DFT results

crystal  functional  remark  result
PbTiO3/Ba0.5Sr0.5TiO3 on NdGaO3(001)  a dielectric-dependent hybrid + spin-orbit coupling  this method failed a lab check: barrier for electrons  electron barrier from the first layer into the second layer -0.008 eV
In0.75Al0.25Sb–In0.625Al0.375Sb heterointerface, (110) orientation, at the in-plane lattice constant of InSb  HSE06 + spin-orbit coupling  -  electron barrier from the first layer into the second layer 0.075 eV; hole barrier from the first layer into the second layer 0.027 eV; calculated bandgap of the first layer 0.326 eV; calculated bandgap of the second layer 0.428 eV
LaAl0.5Sc0.5O3/Sr0.5Ca0.5HfO3 on Sr0.5Ca0.5HfO3(001)  a dielectric-dependent hybrid + spin-orbit coupling  this method failed a lab check: barrier for electrons  electron barrier from the first layer into the second layer -0.146 eV
AlAs0.3125Sb0.6875–In0.125Al0.875As heterointerface, (001) orientation, at the in-plane lattice constant of InP  HSE06 + spin-orbit coupling  -  electron barrier from the first layer into the second layer -0.204 eV; hole barrier from the first layer into the second layer 0.559 eV; calculated bandgap of the first layer 1.324 eV; calculated bandgap of the second layer 1.679 eV